Ti4ON4 [I4/mmm] was studied in DFT-r2SCAN, where its density ρ equals 4.83 g/cc, its energy relative to competing phases equals 45 meV/atom, its E_coh equals 6.58 eV per atom and its density of states at the Fermi level equals 0.26 per eV per atom. Within DFT-PBEsol, NbReSi [P-62m] is found to have a density ρ of 11.60 g/cc, an energy relative to competing phases of 6 meV/atom and a density of states at the Fermi level of 0.76 per eV per atom. LaNiGa2 [Cmmm] was studied in DFT-r2SCAN, where its density ρ equals 7.09 g/cc, its energy relative to competing phases equals -7 meV/atom, its E_coh equals 4.24 eV per atom and its density of states at the Fermi level equals 0.64 per eV per atom. Within r2SCAN+rVV10, trigonal Bi4 Te1 [P-3m1, #164] is found to have a density ρ of 9.22 g/cc, an E_coh of 2.57 eV per atom and a density of states at the Fermi level of 0.06 per eV per atom. Within rev-vdW-DF2, trigonal Pt7 Se8 [P-3m1, #164] is found to have a density ρ of 11.07 g/cc, an energy relative to competing phases of 30 meV/atom and a density of states at the Fermi level of 0.46 per eV per atom. Within DFT-r2SCAN, monoclinic Ca2 S5 Sc4 Si1 [P2/m, #10] is found to have a density ρ of 3.13 g/cc, an energy relative to competing phases of 23 meV/atom, an E_coh of 5.32 eV per atom and a density of states at the Fermi level of 0.24 per eV per atom. tetragonal N1 Ta2 Zr1 [P4/nmm, #129] was studied in DFT-r2SCAN, where its density ρ equals 12.59 g/cc, its energy relative to competing phases equals 36 meV/atom, its E_coh equals 7.54 eV per atom and its density of states at the Fermi level equals 0.62 per eV per atom. orthorhombic Ge1 Tc1 [Pnma, #62] was studied in DFT-r2SCAN, where its density ρ equals 9.35 g/cc, its E_coh equals 5.16 eV per atom and its density of states at the Fermi level equals 0.53 per eV per atom. tetragonal Co7 Hf1 [P4/mmm, #123] was studied in DFT-r2SCAN, where its density ρ equals 10.38 g/cc, its energy relative to competing phases equals 83 meV/atom, its E_coh equals 4.96 eV per atom and its density of states at the Fermi level equals 0.51 per eV per atom. orthorhombic Al1 Cu1 K1 O3 [Pmma, #51] was studied in r2SCAN+U, where its density ρ equals 3.48 g/cc and its energy relative to competing phases equals 85 meV/atom. Within r2SCAN+rVV10, CsTaTe3 [P63/mmc] is found to have a density ρ of 6.50 g/cc, an E_coh of 4.07 eV per atom and a density of states at the Fermi level of 0.36 per eV per atom. Within DFT-r2SCAN, tetragonal Hf1 Te1 W1 [P4/nmm, #129] is found to have a density ρ of 11.02 g/cc, an energy relative to competing phases of 549 meV/atom, an E_coh of 5.56 eV per atom and a density of states at the Fermi level of 0.63 per eV per atom. Within r2SCAN+rVV10, hexagonal In1 Pd1 [P6/mmm, #191] is found to have a density ρ of 9.17 g/cc, an energy relative to competing phases of 45 meV/atom, an E_coh of 4.09 eV per atom and a density of states at the Fermi level of 0.38 per eV per atom. orthorhombic Ge9 Si1 [Cmcm, #63] was studied in DFT-r2SCAN, where its density ρ equals 4.93 g/cc, its energy relative to competing phases equals 36 meV/atom and its E_coh equals 3.92 eV per atom. rhombohedral Ga4 Te5 [R32, #155] was studied in r2SCAN+rVV10, where its density ρ equals 5.62 g/cc, its energy relative to competing phases equals 65 meV/atom and its E_coh equals 3.07 eV per atom. Within DFT-r2SCAN, SrMgCoH6 [P4/nmm] is found to have a density ρ of 3.60 g/cc, an energy relative to competing phases of 71 meV/atom, an E_coh of 2.83 eV per atom and a density of states at the Fermi level of 0.14 per eV per atom. orthorhombic O4 Pt1 Sn1 [Pmn2_1, #31] was studied in DFT-r2SCAN, where its density ρ equals 9.16 g/cc, its energy relative to competing phases equals 15 meV/atom and its E_coh equals 4.62 eV per atom. Within r2SCAN+D4, orthorhombic silicon monoselenide (SiSe) [Cmc2_1, #36] is found to have a density ρ of 3.61 g/cc. In the lab, Cu15 Si4 (I-43d) shows a density of 7.78 g/cm³ (cubic). Within DFT-r2SCAN, cubic Cu15 Si4 [I-43d, #220] is found to have a density ρ of 7.97 g/cc, an energy relative to competing phases of 2 meV/atom, an E_coh of 4.14 eV per atom and a density of states at the Fermi level of 0.20 per eV per atom. tetragonal Al1 Ge1 Tc1 [P4/mmm, #123] was studied in DFT-r2SCAN, where its density ρ equals 7.72 g/cc, its energy relative to competing phases equals 45 meV/atom, its E_coh equals 4.99 eV per atom and its density of states at the Fermi level equals 0.07 per eV per atom. rhombohedral Ca1 Pb1 Se2 [R-3m, #166] was studied in r2SCAN+rVV10, where its density ρ equals 6.12 g/cc, its energy relative to competing phases equals 17 meV/atom and its E_coh equals 4.17 eV per atom. tetragonal Cd1 La8 Y1 [P4/m, #83] was studied in DFT-r2SCAN, where its density ρ equals 6.21 g/cc, its E_coh equals 3.70 eV per atom and its density of states at the Fermi level equals 1.20 per eV per atom. Within DFT-r2SCAN, rhombohedral C3 N1 Ta6 [R3, #146] is found to have a density ρ of 14.91 g/cc, an energy relative to competing phases of 75 meV/atom, an E_coh of 8.25 eV per atom and a density of states at the Fermi level of 0.45 per eV per atom. Within r2SCAN+rVV10, LiBaBiTe [P4/nmm] is found to have a density ρ of 6.29 g/cc, an energy relative to competing phases of -6 meV/atom, an E_coh of 3.51 eV per atom and a density of states at the Fermi level of 0.11 per eV per atom. half-Heusler ZrPtSn was studied in DFT-r2SCAN, where its density ρ equals 10.37 g/cc, its energy relative to competing phases equals -267 meV/atom and its E_coh equals 6.03 eV per atom. Within DFT-r2SCAN, rhombohedral C5 Ti4 Zr1 [R-3m, #166] is found to have a density ρ of 5.30 g/cc, an energy relative to competing phases of 47 meV/atom, an E_coh of 7.19 eV per atom and a density of states at the Fermi level of 0.13 per eV per atom. Within DFT-r2SCAN, rhombohedral Os1 Re1 Ta1 Ti1 [R-3m, #166] is found to have a density ρ of 16.27 g/cc, an energy relative to competing phases of 29 meV/atom, an E_coh of 7.63 eV per atom and a density of states at the Fermi level of 0.18 per eV per atom. Within r2SCAN+U, 2H delafossite CuCoO2 is found to have a density ρ of 6.52 g/cc and an energy relative to competing phases of -16 meV/atom. Within DFT-r2SCAN, trigonal lithium calcium orthophosphate (LiCaPO4) [P31c, #159] is found to have a density ρ of 2.91 g/cc, an energy relative to competing phases of 4 meV/atom and an E_coh of 5.55 eV per atom. Measurements on TaS2 (P63/mmc) find a density of 6.86 g/cm³ (hexagonal). Within vdW-DF3-opt2, 2H-tantalum disulphide is found to have a density ρ of 7.17 g/cc, an energy relative to competing phases of -7 meV/atom and a density of states at the Fermi level of 0.79 per eV per atom. Within r2SCAN+rVV10, Ga2SnSe3 [P-3m1] (no spin) is found to have a density ρ of 5.26 g/cc and an E_coh of 3.51 eV per atom. Within DFT-r2SCAN, trigonal C3 Cl7 F1 Hf4 V3 [P3m1, #156] is found to have a density ρ of 6.02 g/cc, an energy relative to competing phases of 69 meV/atom, an E_coh of 5.66 eV per atom and a density of states at the Fermi level of 0.08 per eV per atom.